Simulation summary

Q: What does MS-B86bl give for monoclinic Cu4Hg2SiGeS8 in Pm?
A: The calculated E_g is 0.5 eV.

Q: What does vdW-DF-cx give for monoclinic Ti2RuSi2 in C2/m?
A: The volume is 15 Å³/atom.

Q: What does r²SCAN give for monoclinic Ca2ZnO2I2 in C2/m?
A: The formation energy is -2.2 eV atom⁻¹.

Q: What does MACE-MPA-0 (machine-learned potential) give for NbAg4 in I4/m?
A: The stiffness matrix element C44 is 49.69 GPa, the ν_H is 0.357, the polycrystalline longitudinal elastic wave velocity v_l is 3.953 km/s, the speed of sound (shear waves, polycrystal) is 1.864 km/s and the Debye temperature Θ_D from the average sound velocity is 238.2 K.

Q: What does PET-MAD-S 1.6 (machine-learned potential) give for orthorhombic Ba2SrS3 in Immm?
A: The lowest optical-branch frequency at the BZ center (negative for an imaginary mode) is 79.94 cm-1.

Task: estimate the r²SCAN result for tetragonal Zr5TaAu2 in P-4m2 (remark: without LO-TO splitting).
Answer: highest Γ-point phonon frequency 258 cm-1

Q: What does HSE give for cubic HfPdAgGa in F-43m (remark: without LO-TO splitting)?
A: The highest Γ-point phonon frequency is 147 cm-1.

Task: estimate the SevenNet-0 (machine-learned potential) result for ZnNi2In in P63/mmc.
Answer: formation energy -0.2 eV atom⁻¹

Q: What does GGA-PBEsol give for LiIrTe2 in P-3m1?
A: The B_0 is 55 GPa.

Q: What does r2SCAN+SOC give for HfTiSi in P4/nmm?
A: The formation energy is -0.8 eV atom⁻¹.

Q: What does MACE-MPA-0+D3(BJ) (machine-learned potential) give for trigonal Sn2TiS2Se4 in P-3m1 (biaxial ε_∥ = +3%, (0001) plane)?
A: The E_strain is 16.39 meV per atom and the average of the two in-plane principal stresses (tension taken as positive) is 3.596 GPa.

Q: What does r²SCAN give for tetragonal Hf4IrAu in P4/mmm (ε_[001] = +3%, uniaxial)?
A: The average transverse strain is -1.082 %.

Q: What does GGA-PBEsol give for orthorhombic Ge3Si7 in Imm2?
A: The lowest optical-branch frequency at the BZ center (negative for an imaginary mode) is 76.15 cm-1.

Task: estimate the GGA-PBEsol result for LiScSeTe in P3m1.
Answer: stiffness matrix element C44 -0.16 GPa, Hill shear modulus 7.80 GPa, Hill Young's modulus E_H 22.01 GPa and ν_H 0.411

Q: What does WC give for cubic cesium oxide in Fm-3m (same cell size and shape as Rb2O)?
A: The calculated E_g is 1.9 eV.
Experimentally, Cs2O (R-3m) has a band gap of 2.0 eV (n-type).

Task: estimate the rigid-ion Morse (force field) result for orthorhombic Ba2SrO3 in Immm (ε_[010] = -3%, uniaxial).
Answer: volume 19 Å³/atom

Q: What does optB86b-vdW give for hexagonal CuAg in P6/mmm?
A: The formation energy is 0.3 eV atom⁻¹.

Task: estimate the PET-OMAD-S (machine-learned potential) result for monoclinic Ta3TiC2 in Pm.
Answer: lowest optical-branch frequency at the BZ center (negative for an imaginary mode) 132.4 cm-1

Q: What does rev-vdW-DF2 give for FeNiAs in P-62m (remark: not the ground state)?
A: The volume is 12 Å³/atom.

Q: What does TASK give for rhombohedral Mg6HgO7 in R-3m?
A: The electron effective mass m* is 1.03 m_e.

Q: What does GGA-PBEsol give for cubic HfRuCoAl in F-43m?
A: The ν_H is 0.275, the polycrystalline longitudinal elastic wave velocity v_l is 5.683 km/s, the speed of sound (shear waves, polycrystal) is 3.168 km/s and the Debye temperature Θ_D from the average sound velocity is 434.7 K.

Task: estimate the PBEsol0+SOC result for orthorhombic In2Ga3AsP4 in Imm2.
Answer: calculated lowest direct bandgap 2.146 eV

Task: estimate the WC result for tetragonal RbLi2CuS2 in I4/mmm.
Answer: calculated lowest direct bandgap 2.904 eV

Task: estimate the optB88-vdW result for YCoIn2 in Cmcm (remark: doubtful: it includes the strain energy of another functional's geometry).
Answer: formation energy -0.3 eV atom⁻¹